First-principles data

At the r2SCAN level, the (1 0 0) face of monoclinic NbSc2 in #12 (top layer ScNb, then Sc) shows a γ_surf of 1.76 J/m2.

At the HSE06 level, the (001) surface of FePS in P21/c (ending in P over S, from the bulk band edges) shows a conduction band minimum below the vacuum level of 4.75 eV.

At the r2SCAN+rVV10 level, the (0 0 1) face of triclinic GaInZnTeSe3 in #1 (top layer half a layer of Ga, then 2 Se and, on the other side, top layer half a layer of Ga, then Te) shows an avg. surface energy γs of 0.77 J/m2, an occupied surface-state energy relative to the VBM of 0.33 eV and a directionally averaged mean tensile surface stress f of 0.5 N/m.

At the r2SCAN level, the (0 0 1) face of orthorhombic PdBa2O3 in #71 (top layer O, then Ba, from the bulk band edges) shows an ionization potential of 2.36 eV.

At the r2SCAN level, the (1 1 0) face of tetragonal Zr2N in #136 (top layer Zr, then Zr2N2) shows a γ_surf of 2.17 J/m2.

At the HSE06 level, Al substituting for Mg (AlMg) in orthorhombic Mg2GeO4 (magnesium orthogermanate) in #74 (multiplicity 4, Wyckoff letter c, fractional position 0.25, 0.25, 0.25) (remark: further charges may be stable) shows a (+1/0) thermodynamic transition level above the valence band edge of 4.87 eV and a (+1/0) thermodynamic transition level below the conduction band edge of 0.06 eV.

According to HSE06, Sr vacancy in Sr2PO3N in Pnma (site 4c at 0.16 0.25 0.58) has a (+2/+1) thermodynamic transition level above the valence band edge of 0.78 eV, a (+2/+1) thermodynamic transition level below the conduction band edge of 4.47 eV, a (+1/-2) thermodynamic transition level above the valence band edge of 1.24 eV and a (+1/-2) thermodynamic transition level below the conduction band edge of 4.01 eV.

At the DD-RSH-CAM level, a Ga-on-Nd antisite (GaNd) in orthorhombic GaNdBaO4 in #19 (remark: 4f levels left out) shows a (+1/0) thermodynamic transition level above the valence band edge of 1.71 eV, a (+1/0) thermodynamic transition level below the conduction band edge of 5.04 eV, a (0/-1) thermodynamic transition level above the valence band edge of 4.45 eV, a (0/-1) thermodynamic transition level below the conduction band edge of 2.29 eV, a (-1/-2) thermodynamic transition level above the valence band edge of 4.48 eV and a (-1/-2) thermodynamic transition level below the conduction band edge of 2.27 eV.

At the r2SCAN+rVV10 level, a neutral Te vacancy in Te3Cl2 in P21/c (site 4e at 0.01 0.25 0.41, Te-rich) shows a defect formation energy of 1.16 eV.

According to r2SCAN+rVV10, a dilute Si impurity in monoclinic BaAs3 in #12 (remark: it replaces As) has a ΔH_soln (at solute saturation) of 0.45 eV and a solute relaxation volume of -2.9 Å³ per solute atom.

According to r2SCAN with HSE06 band edges, a missing Si atom (VSi) in tetragonal CdBeSi2P4 in #82 (at (0, 0, 0.5) on the 2b Wyckoff position) has a ZPL position for electron capture by a center of charge +2 of 1.37 eV, a lattice relaxation energy for electron capture by the +2 charge state of 0.46 eV, an average phonon energy ⟨ħω⟩ for electron trapping at a defect of charge +2 of 23 meV, a classical electron capture barrier for charge state +2 of 0.44 eV, a free-to-bound emission peak (radiative electron capture, initial q = +2) of 0.90 eV and an emission bandwidth at room temperature for electron capture by a center of charge +2 of 0.38 eV.

According to r2SCAN, a random alloy of BaTi0.095Sn0.905O3 in Pm-3m has a mixing enthalpy ΔH_mix of -0.9 meV/atom, a solid-solution interaction parameter W of -0.049 eV per shared site, a density ρ of 7.07 g/cm³ and a departure of the cell volume from Vegard's law (positive if larger) of 0.0 %.